Simulation summary

We ran r2SCAN meta-GGA on In2Si2O7 (space group Fd-3m) (-1% biaxial strain in the (001) plane) and found that its energy relative to the unstrained cell is 3.419 meV/atom and its mean in-plane stress, positive in tension is -5.361 GPa.
We ran vdW-DF3-opt1 on Ta1 Ti1 W6 (space group P4/mmm, tetragonal) and found that its volume is 15.9 Å³/atom.
When Ag1 Al1 Se4 Zr1 (space group I-4, tetragonal) is calculated with r2SCAN meta-GGA, the hole mass (harmonic mean over directions) is 1.288 m_e.
When Be2Cd3S4Te (space group R3m) is calculated with r2SCAN meta-GGA, the hole mass (harmonic mean over directions) is 0.404 m_e.
When O4 Sr1 U1 (space group R-3m, rhombohedral) is calculated with DFT-LDA (remark: doubtful), the electron effective mass is 4.30 m_e.
We ran PBEsol+SOC on Ni3 Pt1 (space group I4/mmm, tetragonal) and found that its magnetic moment is 0.57 μB/atom. As measured, Ni0.75Pt0.25 (alloy) has a saturation moment per atom of 0.44 μB.
When SnMnO4 (space group P21/c) is calculated with r2SCAN meta-GGA, the hole mass (harmonic mean over directions) is 1.682 m_e and the largest spin moment on one atom is 2.810 μB.
We ran DFT-LDA on Al9 Ni1 Ru2 Ti4 (space group P4mm, tetragonal) (+3% uniaxial strain along [001], other dimensions held) and found that its density of states within about 0.4 eV of the Fermi level is 0.726 states/eV per atom.